DFT results

With r²SCAN, we obtain for AgCrP2S6 (P2/c) (remark: not the ground state) a mean electron mass of 1.49 electron masses.

Calculations on Ga substituting for Al in β1-Cu3Al (Fm-3m) (1 in 8) with r²SCAN yield a lattice constant a of 5.784 Å, a mean distance from the doped site to its 8 nearest neighbours of 2.497 Å and a change in volume per atom of 0.103 %.